Calculated properties

Formula  Symmetry  System  Method  Remark  Result
Ge(100)-(2×1):H with H–Ge–Ge–H dimers  -  O atom (in Cl2MoO2; bonded to Mo) of reacted MoO2Cl2 (inserted into a surface Ge-Ge bond), adsorption density 0.78 nm⁻²  HSE06 ΔSCF on r²SCAN+rVV10 geometries  its lab check passed, but had no case like this; other products may be lower; less sure, as electrons probably drifted into a level that the hole pulls down  O 1s core ionization energy (relative to the vacuum level of the surface with no adsorbate, calibrated using one experimental peak) 535.53 eV
reaction of Sc(OH)Br2 with H2O to form Sc(OH)2Br and HBr in the gas phase  -  -  CCSD(T)//ωB97X-D3(BJ)  the same calculation in ωB97M-V missed its lab check on transition metals' reaction enthalpies  enthalpy of reaction at 298 K 36.1 kJ/mol
cubic Y2O3  No. 206  bismuth on the yttrium site, Y site, CN = 6 (O), d_avg = 2.28 Å, M = 1 μB (q = +1), 0 μB (q = 0)  HISS  one charge is never the lowest (negative U); such values missed their lab check  vertical emission energy for radiative capture of an electron by the defect in charge state +1 3.05 eV; vertical photoionization energy for electron emission from charge state 0 5.37 eV
N on O's site with added H near the interface of amorphous Al2O3 on β-Ga2O3(-201)  -  β-Ga2O3, 3.3 Å from interface 1  DFT (r2SCAN)  one site in one model; not checked against measurements  H binding energy at fixed charge state q = +2 (free-atom reference, positive = bound) 3.59 eV; H binding energy at fixed charge state q = 0 (free-atom reference, positive = bound) 4.49 eV; binding energy (positive if bound) relative to a free H atom (Fermi level at mid-gap of β-Ga2O3) 4.49 eV; binding energy (positive if bound) relative to a free H atom (Fermi level at the CBM of β-Ga2O3) 3.41 eV
Zn-doped BAs (F-43m, 5.7×10²⁰ cm⁻³, 1.56% of B sites substituted)  -  periodically repeated neutral dopants, lattice constants fixed at the undoped r2SCAN values, no SOC  TASK on r²SCAN geometries  the same calculation in HSE06 missed its lab check  rigid-band optical mass of the undoped host at the same hole density 0.292 mₑ; unscreened intraband plasma energy ħω_p of the dopant-free host with the Fermi level rigidly shifted to the same hole density 1.64 eV
La,Y-codoped polar orthorhombic (Pca2_1) Hf0.5Zr0.5O2 with La on 6.25% and Y on 6.25% of the cation sites and compensating vacancies on 3.12% of the O sites  -  σ = 0, single SQS configuration, Hf14Zr14La2Y2O62  DFT (LDA)  not checked against measurements  arithmetic mean of the Voigt and Reuss bulk moduli 219 GPa; shear modulus (Voigt–Reuss–Hill average) 90 GPa
amorphous form of InGaZnO4  -  Zn atom (neighbours O at 1.91, 1.93 and 2.01 Å; nearest metal Zn at 2.90 Å; 2.15 Å from the defect) at an O vacancy with one H 3.5 Å away (charge 0; as H on metal; the missing O was bonded to 1 In, 1 Ga and 2 Zn; the metals nearest to the vacant site are Zn at 1.6 Å, Ga at 2.1 Å, Zn at 2.2 Å, Zn at 2.2 Å and Zn at 3.6 Å)  HSE06 on r²SCAN geometries  a learned potential made the glass; this form is never the stable one in HSE06  s-like net spin within the atom's PAW radius 0.004 electrons; p-electron spin moment of the atom within its PAW sphere 0.010 electrons; d-projected spin population within the atomic PAW sphere 0.005 electrons
monoclinic ZrO2  No. 14  strontium on the zirconium site neighboring tantalum on the zirconium site, charge -2, spin 1/2, about C1 symmetry, nucleus: O with 1 Ta at 2.04 Å and 2 Zr at 2.09 to 2.15 Å, 2.04 Å from the atom with the most spin  DD-PBE0 on HSE06 geometries  -  ¹⁷O A_iso 3.66 MHz; A_dip(¹⁷O) (A∥ = A_iso + 2A_dip) -2.81 MHz; ¹⁷O NQCC -1.73 MHz; Voronoi spin population of the atom 0.034 electrons
TiSi2  No. 70  free-standing (010) nanofilm (thickness 0.62 nm), a < b < c setting, 9 layers of atoms, top and bottom cleaved 0.72 Å beyond the next Ti layer to expose Si, top covered with an ordered array of 4.9 O adatoms per nm²  PBEsol on rescaled r²SCAN geometries  this method missed its lab check on elements' work functions  mean work function φ (upper and lower surfaces) 4.84 eV
unsupported 6-cation-layer slab model of the rutile (P42/mnm) TiO2 (110) surface  -  2×1 in-plane supercell, bare slab, 1 Sr replacing Ti plus 1 O vacancy in a 38 Å² cell, dopants in the topmost cation layer  LDA on r²SCAN+rVV10 geometries  the same calculation in r2SCAN+rVV10 missed its lab check  E_seg (vs. film center, < 0 favorable) -1.677 eV per Sr
F-modified Al(100) (3.1 F nm⁻² added to the bare surface)  -  recoil ejection of AlF from the surface, collective kick of the AlF unit (shared ligands in) along the surface normal, outward, 7 Al–Al and 1 F–Al bonds to the surface, Al at −3.82 Å relative to the highest atom, 1.27 nm² cell, 0 K, one 5.907 eV trajectory  r²SCAN molecular dynamics  -  potential energy change at 10.33 fs 0.61 eV; potential energy change at 21.96 fs 1.49 eV; potential energy change at 37.23 fs 2.56 eV; potential energy change at 53.97 fs 3.08 eV; potential energy change at 76.66 fs 3.43 eV; potential energy change at 115.89 fs 3.90 eV
ordered Ga0.125Al0.875N  No. 8  scandium on the gallium site, alloy with ordered site occupancies  DD-RSH-CAM  less sure for a partly filled d or f shell  charge-state transition level (0/+1) referenced to the VBM 0.32 eV; charge-state transition level (0/+1) under the CBM 5.66 eV
Ti replacing Co at the coincident-site interface formed by Si-terminated CoSi2(111) and Ru(0001)  -  solute on the most compressed Co site, 1 solute per 0.86 nm², 7:13 surface-cell match, 5.2° rotation, Ru strained 2% and 2%  DFT (r2SCAN)  not checked against measurements; an idealized interface, with no sites tried inside the Ru; the solute relaxes over 1 Å off that site  segregation energy from its most stable form, off the lattice sites beside an empty Co site, in bulk CoSi2 (negative if bound) -0.52 eV
the gas-phase dissociative electron attachment e⁻ + MnCp(CO)(N2) → Mn(CO)(N2) + Cp⁻  -  -  ωB97M-V//ωB97X-D3(BJ)  not checked against measurements; a ground state's spin is unsure  thermochemical reaction threshold ΔE(0 K) 1.87 eV
α-Al2O3  -  zinc on the aluminum site neighboring an aluminum vacancy defect, charge -1, spin 3/2, about C1 symmetry, nucleus: O with 4 Al at 1.86 to 2.07 Å, 4.86 Å from the atom with the most spin  hybrid DFT (HSE06)  the ground state is unsure  ¹⁷O A_iso -11.6 MHz; A_dip(¹⁷O) (A∥ = A_iso + 2A_dip) -8.22 MHz; ¹⁷O NQCC 3.42 MHz; ηQ 0.71; Voronoi spin population of the atom 0.141 electrons; spin-up minus spin-down s occupation in the atom's PAW sphere 0.005 electrons
4H-SiC  P63mc  S on Si's site, 4H polytype, charge -2, C1 symmetry, atom: the defect's S, with 2 C as neighbours  PBEsol at r²SCAN's lattice  -  highest single-atom vibrational wavenumber with all other atoms frozen 342 cm-1
reaction Ta(CH3C(CH2)(CH3)N)* → Ta* + CH3C(CH2)(CH3)N* on Si-terminated TaSi2(10-12) precovered with 15.7 Si per nm²  -  surface cell area 1.53 nm²  RPBE//rev-vdW-DF2  this method puts whole depositions too far uphill; the surface itself rearranges; the layer rearranges into a lower form than its reference; an adsorbed state may be short-lived; the layer has a lower arrangement that the search missed; the layer is metastable  ΔE of reaction with adsorbates at infinite separation 0.47 eV
hydroxylated α-cristobalite SiO2(101) (single silanols, 4.9 OH/nm²)  -  band of the O-H stretch of OH bonded to Hf and Si (one mode per cell) at the reacting site before the step O-HfCl2(OH)* + H2O → O-HfCl(OH)2* + HCl (earlier: HfCl4 binds at O-H and loses Cl as HCl, then H2O replaces the grafted group's Cl with OH, releasing HCl), cell area 1.6 nm²  DFT-PBEsol  such values missed their lab check in r2SCAN+rVV10  harmonic wavenumber 3578 cm-1
(2×1)-reconstructed Si(100) surface with one Si–NH2 and one Si–H per dimer, all Si–NH2 on the same side of the row  -  surface N atom (bonded to 2 H and Si, and to Al of the adsorbate; donating an H bond to N; 0.1 Å below the adsorbate-free surface's top heavy atom) beside intact adsorbed AlEt3, adsorption density 0.85 nm⁻²  HSE06 ΔSCF on r²SCAN+rVV10 geometries  its lab check passed, but had no case like this  N 1s core ionization energy (relative to the vacuum level of the surface with no adsorbate, calibrated using one experimental peak) 403.18 eV
N-decorated O vacancy near the interface of amorphous HfO2 on amorphous SiO2  -  z = 1.2 Å into amorphous HfO2, with z = 0 at interface 1  hybrid DFT (HSE06)  one site in one model  integrated spin density in charge state +2 1 μ_B; d(N–O), shortest bond of the N atom, q = +2 1.303 Å; partial charge of the nitrogen atom from intrinsic atomic orbitals, charge state +2 -0.33 e; highest Hirshfeld atomic spin density, on N, q = +2 0.57 μ_B
In-Ga-Zn oxide (amorphous, 4:1:1 metal atomic ratio)  -  O atom (bonded to 4 In at 2.03 to 2.58 Å), quenched, defect-free, sample ID 6  HSE06 on r²SCAN geometries  such values missed their lab check; a learned potential made the glass  C_Q (e²qQ/h) of ¹⁷O 2.22 MHz
Cu(iPr-amd) adsorbed on Al/Cu-terminated η2-CuAl(001) (axes b < c < a)  -  iPr-amd: N,N'-diisopropylacetamidinate  rev-vdW-DF2  -  adsorption-induced change in zero-point energy 0.07 eV; total net Bader charge summed over the adsorbate atoms -1.09 e; Δφ on adsorption at 1.48 nm² per adsorbate -0.74 eV; highest adsorbate normal-mode frequency (harmonic approximation) 3135 cm-1
gas-phase oxidative addition of N2H4 to CuI to form Cu(NH2)2I  -  -  PW6B95-D3(BJ)//ωB97X-D3(BJ)  the same calculation in ωB97M-V missed its lab check on activation energies; spin-contaminated; part of the path wasn't followed, so the barrier may be higher  enthalpy change from the separated reactants to the singlet activated complex at 298 K 19.6 kJ/mol
protolytic ligand substitution of NbBr5(g) with (CH3)2NNH2(g) that produces Nb(CH3N(CH3)NH)Br4(g) and releases HBr(g)  -  -  ωB97X-D3(BJ)  -  length of the reacting Nb–Br bond in the first reactant 2.45 Å; Mayer bond order of the first reactant's reacting niobium–bromine bond 1.16; Nb partial charge in the first reactant (Hirshfeld scheme) 0.61 e; reacting H-N bond distance in reactant 2 1.01 Å; Mayer bond order of the reacting H-N bond in the second reactant 0.99